Simulation summary

- CuIn (No. 62), (2 1 0) facet: RPBE (remark: relaxed again to a volume 9% larger than its try's) CO adsorption energy using the revised PBE functional of Hammer, Hansen and Nørskov -0.35 eV, COOH adsorption energy using the revised PBE functional of Hammer, Hansen and Nørskov 0.05 eV, E_ads(CO) − E_ads(COOH) (RPBE) -0.40 eV
- Y7Cu16NiO32 (P1): r2SCAN+U V/N 11 Å^3/atom
- cubic BaTiO3 (Pm-3m), (110) surface: r2SCAN+rVV10 surface formation energy 1.4 J m⁻²
- Fe3GaSi2 (P4/mmm): r²SCAN bulk elastic modulus 249 GPa
- Y2Ge2O7 (No. 12), (1 1 0) facet: the study of adsorption in HSE06 (starting from r2SCAN's structures) energy of adsorption of OH from the Heyd–Scuseria–Ernzerhof (HSE06) functional 2.01 eV
- Mg2CdSeS2 (No. 36): r²SCAN density 3.42 g/cm^3, decomposition energy ΔE_d (compound minus competing phases) 41 meV/atom, atomisation energy per atom 3.49 eV per atom
- BaZn2O3 (No. 71), point defect V_O^0: r²SCAN M_tot(with vacancy) − M_tot(pristine) 0.00 μ_B
- BaTa2O6 (No. 162): HSE calculated bandgap energy 6.0 eV [experiment: BaTa2O6 (orthorhombic): band gap 4.1 eV]
- K2SnSe3 (No. 2): HSE06+D3 calculated minimum vertical gap between the valence and conduction bands 2.67 eV, calculated electronic band gap E_g with SOC included 2.61 eV, density 3.87 g/cm^3, decomposition energy ΔE_d (compound minus competing phases) 26 meV/atom [experiment: density 3.53 g/cm³ (triclinic, single crystal, calculated from X-ray cell)]
- Li2ZnGeTe4 (No. 82), (1 1 4) facet: r2SCAN+rVV10 surface formation energy 0.5 J m⁻²
- SrErF5 (No. 14): r2SCAN+rVV10 (remark: with most of the surface rearranged) Wulff-averaged surface energy 0.72 J m⁻², flatness of the Wulff polyhedron 1.09, elongation of the equilibrium crystal shape 1.13, energy of formation of a 5 nm nanocrystal -4.352 eV per atom
- Sr3Rh8B6 (No. 69): r²SCAN (remark: −0.71 eV on another face) r²SCAN ΔE_ads(H) -1.22 eV